First-principles data

- InSc₅Sb₂Te₄ [P1]: DFT-r2SCAN electronic density of states near the Fermi level (within about 0.4 eV) 0.493 states/eV per atom, energy relative to the composition-weighted average of Sc₃SbTe₂ and In₃SbTe₂ in their C2/c forms -1.642 meV atom⁻¹
- BiZn₂SbN₄ [Pmn2₁]: MACE-MPA-0+D3(BJ) (machine-learned potential) bulk modulus K 127 GPa